- WNb2TaC3 (#160), neutral W_Ta defect, 28-atom cell, μ_i = μ_i(pure element): DFT-PBEsol E_f 0.67 eV
- AlCuGe (#216), neutral Cu_Al defect, 24-atom cell, μ_i = μ_i(pure element): optB86b-vdW (remark: doubtful: it includes the strain energy of another functional's geometry) E_f 0.39 eV
- Cu2Au3Pd3(100) slab (#71), thickness t = 5.9 Å: r²SCAN+SOC D(E) averaged from about 0.2 eV below to about 0.2 eV above E_F 0.571 states/eV per atom
- Cu9Ag(100) slab (#65), thickness t = 7.3 Å: EAM (force field) specific surface energy 1.26 J/m2
- Cu2Co(110) slab (#10), thickness t = 8.5 Å: DFT-r2SCAN average distance from each atom to its closest neighbor 2.421 Å, film thickness (nucleus to nucleus) 7.777 Å, closest atom–atom distance 2.329 Å
- Pd6PtMo2 (#12): PET-OMat-S (machine-learned potential) bulk modulus B_0 195 GPa
- RhTiP(10-10) slab (#189), thickness t = 21.5 Å: DFT-r2SCAN work function Φ 3.71 eV
- Ni3CoFe6 (#99), Pt_Ni defect (site 3 of 3), 16.7% Pt-doped: DFT-PBEsol D(E) averaged from about 0.4 eV below to about 0.4 eV above E_F 1.122 states/eV per atom, spin polarisation in the vicinity of the Fermi level -13.04 %, total magnetization of the cell 36.29 Bohr magnetons, maximum site-projected spin moment 2.654 Bohr magnetons
- ZnNi2V(110) slab (#123), thickness t = 9.0 Å: r²SCAN+rVV10 D(E) averaged from about 0.2 eV below to about 0.2 eV above E_F 0.716 states/eV per atom
- Hf2MoZn2 (Cmmm): DFT-PBEsol average volume per atom 17.3 Å³/atom
- Pd3Se8 (#148), neutral O_i defect, 44-atom cell, μ_i = μ_i(pure element): DFT-r2SCAN E_f -0.07 eV
- AlNiRuMn(110) slab (#216), thickness t = 6.2 Å: DFT-r2SCAN magnetic moment 1.09 μB/atom
- KHTe (#1): DFT-HSE06 (remark: doubtful) formation energy -0.63 eV per atom
- ordered Sn0.5Ge0.5O2 (#109): DFT-HSE06 average volume per atom 10.7 Å³/atom
- Al3GaLa(100) slab (#107), thickness t = 10.6 Å: r²SCAN+rVV10+SOC work function Φ 3.82 eV
- Ti5Ta (P-62m), Hf substituting for Ta, 1 in 6: SevenNet-l3i5 (machine-learned potential) substitutional energy -0.19 eV
- Zr3Ti2N5 (I4/mmm), neutral Zr-on-Ti antisite, 50-atom cell: r²SCAN+D3(BJ)-ATM D(E) averaged from about 0.4 eV below to about 0.4 eV above E_F 0.390 states/eV per atom
- Na5H4F (#166), neutral Na_i defect, 30 atoms per supercell: SCAN+rVV10 (remark: doubtful: the moment doesn't fit the electron count, so bands are partly filled on this k-mesh) total magnetization of the cell 0.507 Bohr magnetons, maximum site-projected spin moment 0.039 Bohr magnetons
- Hf4C2AsS (P-6m2): r²SCAN+SOC D(E) averaged from about 0.2 eV below to about 0.2 eV above E_F 0.332 states/eV per atom
- Pb6Te3Se2S (Pmm2): HISS (remark: doubtful) effective mass of electrons 0.18 m₀
- Ga6P5As (P31m): HISS theoretical largest energy gap near the Fermi level 2.406 eV, theoretical E_LUMO − E_HOMO 2.406 eV
- Ta2Co5NiAl4 (I4/mmm): DFT-PBEsol D(E) averaged from about 0.4 eV below to about 0.4 eV above E_F 0.612 states/eV per atom, alloy formation enthalpy from the P4/mmm parent compounds TaCo3Al2 and TaNi3Al2 0.211 meV per atom
- ordered ZnS0.25Se0.75 (#8): Stillinger-Weber (force field) average volume per atom 22.1 Å³/atom
- Pd2BaSb2(100) slab (#129), thickness t = 7.1 Å: r²SCAN+SOC (remark: doubtful: it includes the strain energy of another functional's geometry) specific surface energy 0.72 J/m2
- PtLa6Se5(010) slab (#12), thickness t = 12.8 Å: r²SCAN+SOC D(E) averaged from about 0.2 eV below to about 0.2 eV above E_F 0.627 states/eV per atom
- Nb2Ti2CN3(110) slab (#99), thickness t = 6.5 Å: DFT-PBEsol work function Φ 3.11 eV
- SnRuMn2(110) slab (#216), thickness t = 4.3 Å: DFT (LDA) work function Φ 4.65 eV
- ilmenite-type ZnSnO3 (R-3), Co substituting for Zn, 25% Co: DFT-r2SCAN total magnetization of the cell 3 Bohr magnetons, maximum site-projected spin moment 2.631 Bohr magnetons
- TaS2 (tantalum disulfide) (#166): r²SCAN+D3(BJ) D(E) averaged from about 0.4 eV below to about 0.4 eV above E_F 0.460 states/eV per atom
- SnCu3 (#194), Ge_Sn defect, substitution level 1/6: DFT (LDA) D(E) averaged from about 0.4 eV below to about 0.4 eV above E_F 0.272 states/eV per atom
- ScSeCl, sheet: DFT-r2SCAN a 3.758 Å, unit cell dimension b 5.370 Å, thickness t measured between outermost atomic centres 5.477 Å
- V2PbBa3O8 (#38): DFT-HSE06 (remark: doubtful: the cells may differ in a second way, such as a distortion that only some of them made, so their differences needn't come from the stated change) theoretical bandgap energy 2.28 eV